{"formula": "Ga₃ScO₆", "sg": "R3̄", "xc": "DFT (PBE)", "calculated band gap [eV]": 3.39}